Calculated properties

1. Cu$_{2}$ZnSnS$_{2}$Se$_{2}$ (C2, no. 5): r²SCAN+D3(BJ) (remark: doubtful: it includes the strain energy of another functional's geometry) formation energy -0.53 eV per atom
2. KGaF$_{3}$ (P$\bar{1}$, no. 2): r2SCAN meta-GGA formation energy -2.80 eV per atom
3. NbRuSi (P$\bar{6}$m2, no. 187): RPA@r²SCAN formation energy -0.52 eV per atom
4. MoWSe$_{2}$Te$_{2}$ (P3m1, no. 156): HSE06 hybrid DFT (remark: doubtful: it includes the strain energy of another functional's geometry) formation energy -0.43 eV per atom
5. LaZn$_{2}$P$_{2}$ (I4/mmm, no. 139): PET-OMat-S (machine-learned potential) formation energy -0.66 eV per atom
6. RbTlCu2I4 (I222): PBEsol+D3(BJ) (remark: doubtful: it includes the strain energy of another functional's geometry) formation energy -0.66 eV per atom
7. LiICl$_{2}$ (R$\bar{3}$m, no. 166): rMS-RPBEl (remark: doubtful: it relaxed to a cell whose proportions differ from the given one's by over 8%) formation energy -0.78 eV per atom
8. PtAu2Zn (P4/mmm): GGA-PBEsol formation energy -0.25 eV per atom
9. Y$_{2}$GeO$_{5}$ (Cmc2$_{1}$, no. 36): GGA-PBEsol formation energy -2.91 eV per atom
10. HfZrSe3Te (P3m1): rVV10 formation energy -1.16 eV per atom
11. rhombohedral Ba$_{2}$BiSbO$_{6}$: GGA-PBEsol formation energy -2.11 eV per atom
12. Mg$_{2}$ZnO$_{3}$ (P4$_{2}$/mmc, no. 131): HSE06 hybrid DFT formation energy -2.29 eV per atom